Computed values

| compound | symmetry | system | theory | remark | result |
|---|---|---|---|---|---|
| Ge2HfO8Zr | I-4 | -0.5% uniaxial deformation along [110] | HSE06@PBE | - | calculated band gap 5.9 eV |
| ReSSe | - | isolated sheet, in the WSSe lattice | DFT (PBE) | - | lowest optical phonon at the zone centre (negative if imaginary) 152.8 cm⁻¹ |
| MgMnOS | Cm | +3.6% uniaxial deformation along [100] | DFT (PBE) | - | lattice constant a 6.290 Å; lattice constant b 3.228 Å; lattice constant c 6.232 Å; density 3.707 g/cm³; mean distance to the nearest neighbour 2.239 Å; shortest distance from Mn to its first shell of neighbours 2.282 Å |
| Ge3As4 | P-43m | - | revTPSS | doubtful: the gap is so narrow that the bands may be crossed or inverted | calculated smallest direct gap 0.239 eV |
| BeO2Zn | Pmn2_1 | -1% (001) biaxial strain | optB88-vdW | - | calculated band gap 2.5 eV |
| B2C2Cd3Ge3 | P-6m2 | - | r2SCAN meta-GGA | doubtful: it includes the strain energy of another functional's geometry | formation energy 0.9 eV/atom |
| BrMoTe4 | P-1 | at p = 4 GPa | r2SCAN+rVV10 | - | hole mass (harmonic mean over directions) 0.573 m_e |
| BFe | Pnma | +1.2% uniaxial deformation along [010] | MACE-MPA-0 (machine-learned potential) | - | energy relative to the unstrained cell 0.904 meV/atom; uniaxial stress, positive in tension 3.088 GPa |
| GeZr | Fm-3m | - | DFT (PBEsol) | - | bulk modulus 124 GPa |
| CSi7 | Cm | - | DFT (PBEsol) | - | density of states within about 0.2 eV of the Fermi level 0.070 states/eV per atom |
| AlB2Ga3N6 | Amm2 | - | rev-vdW-DF2 | - | calculated smallest direct gap 2.026 eV |
| BaLu2Hf | P-6m2 | - | rSCAN | doubtful: it includes the strain energy of another functional's geometry | formation energy 0.3 eV/atom |